compound  case  functional  remark  result
a-SiO2 (4.1 OH/nm²)  reaction O-H* + Zr(NMe2)4 → O-Zr(NMe2)3* + HNMe2 (first ligand exchange), simulation cell of area 1.45 nm²  r2SCAN+rVV10  one patch of a glass that a learned potential made; other bonds change too  length of the newly formed Zr–O bond in the product 2.44 Å
reaction AlCpCl* → Al(Cp)* + Cl* on Al-terminated Ni2Al3(10-11)  -  optB88-vdW//rev-vdW-DF2  the same calculation in rev-vdW-DF2 missed its lab check; the saddle has no imaginary mode on a rigid slab; the saddle is mainly another motion than the bond's breaking  barrier height from the adsorbed reactant to the transition state 0.19 eV